DFT results

DD-PBE0 on HSE06 geometries gives the As-Si pair (As_Ge–Si_Ge) in rutile GeO2 (P42/mnm) (charge 0, spin 1/2, about C2v symmetry, nucleus: Ge with 6 O at 1.87 to 1.92 Å, 2.93 Å from the atom with the most spin) (remark: this charge is never the stable one; the isotropic part lacks core polarization) a ⁷³Ge Fermi contact hyperfine interaction of -21.5 MHz and an anisotropic ⁷³Ge hyperfine coupling constant b (A∥ = a + 2b) of 0.04 MHz. PBEsol on HSE06 geometries predicts that the C-N pair (C_Ge–N_Ge) in Ge (at the measured lattice, charge 0, spin 1/2, about C3v symmetry, nucleus: Ge with 4 Ge at 2.44 to 2.47 Å, 3.54 Å from the atom with the most spin, mean of 3 alike) (remark: the isotropic part lacks core polarization) has a ⁷³Ge Fermi contact hyperfine interaction of -9.77 MHz and an anisotropic ⁷³Ge hyperfine coupling constant b (A∥ = a + 2b) of -2.02 MHz.